As3Ca3Mg6NSb2 in P31m, No. 157 / sX-LDA / calculated electronic band gap 1.60 eV